First-principles data

- Ga3In2P3Te2Se (Pmm2): r2SCAN mean interatomic distance between tellurium and its 2 nearest neighbouring atoms 2.712 Å
- InAgAu4 (C2/m): PBEsol K0 143 GPa
- Al3RhCo2 (Cmmm): HSE06 (remark: without LO-TO splitting) highest Γ-point phonon frequency 399 cm^-1
- SnRu (Pm-3m): HSE06 average volume per atom 16.3 Å^3/atom
- SnCoAg2S4 (I-42m), +0.8% isotropic strain within the (100) plane: PBEsol+DMFT calculated band gap Eg 0.81 eV
- NiLaO3 (Imma), shear strain of +0.75% between the [010] and [001] directions: r2SCAN mean NN distance 2.026 Å, shortest center-to-vertex distance in the Ni coordination polyhedron 1.914 Å, largest Ni–ligand distance in the first coordination shell 1.926 Å
- TiCo2Ni (P4/mmm): MACE-MPA-0 (machine-learned potential) (remark: without LO-TO splitting) highest Γ-point phonon frequency 289 cm^-1
- orthorhombic antimony selenide (Pnma), -2% isotropic strain within the (100) plane: r2SCAN+D3(BJ) lowest optical phonon frequency at Γ (imaginary shown as negative) 17.44 cm^-1
- InGa2P2Sb (Cm): HSE06 calculated smallest valence-to-conduction band gap at the same k-point 1.179 eV, harmonic average of the effective mass of holes over crystal directions 0.161 m0
- Zn4CuAg (P4/mmm): rMGGAC N(E) within ~0.2 eV of EF 0.338 states/eV per atom
- NbTlOBr4 (C2): r2SCAN+rVV10 shortest center-to-vertex distance in the Nb coordination polyhedron 1.767 Å, largest Nb–ligand distance in the first coordination shell 1.767 Å
- RhLuF6 (R-3): PBEsol+DMFT largest local d moment surviving at long times in the paramagnet 0.000 μB, largest instantaneous d-shell magnetic moment 0.780 μB
- AlHgAsSe (R3m): HSEsol calculated band gap Eg 0.99 eV
- ordered Sc0.75Al0.25N (Pm-3m), external pressure of 6 GPa: HSE06 calculated band gap Eg 1.40 eV
- aluminum diboride (AlB2) (P6/mmm): r2SCAN+D3(BJ)-ATM N(E) within ~0.4 eV of EF 0.116 states/eV per atom, free-carrier plasma energy averaged over all directions 9.165 eV, bare in-plane plasma frequency ωp,ab 8.437 eV, c-axis Drude plasma frequency 10.47 eV, ρ × λ (directional average) 9.221 10⁻¹⁶ Ω m², ρ0λ within the basal plane 11.18 10⁻¹⁶ Ω m²
- SnGe8Pb3 (Pmm2): HSE06 N(E) within ~0.4 eV of EF 0.114 states/eV per atom